Computed values

Calculations on adsorbed CH3C(C)CHC(C)CH on Ru(0001) with rev-vdW-DF2 (remark: this method missed its lab check) yield a ΔEf [CH4(g)/H2(g) reference] of 6.18 eV.
With rev-vdW-DF2, we obtain for B atom adsorbed on Mo(110) at a Cl precoverage of 8.9 nm⁻² (1.12 nm² surface supercell) (remark: this method missed its lab check on clean surfaces; the surface itself rearranges; the layer rearranges into a higher form than its reference, and a lower one may exist; an adsorbed atom has sunk below the surface) a ΔEf [BH3(g)/H2(g) reference] of -0.44 eV and a change in adsorption energy relative to the clean surface (positive = weaker binding) of 0.53 eV.